When grain-boundary diffusion of Cl in the Σ9 (114)[1-10] symmetric tilt boundary of bcc Mo is calculated with RPBE (remark: the same calculation in r2SCAN missed its lab check), the activation energy for migration of the Cl–vacancy pair on Mo sites along [1-10] is 1.33 eV, the activation energy for migration of the Cl–vacancy pair on Mo sites along [22-1] is 1.48 eV, the Em of the Cl interstitial/interstitialcy along [1-10] is 1.23 eV and the Em of the Cl interstitial/interstitialcy along [22-1] is 3.07 eV.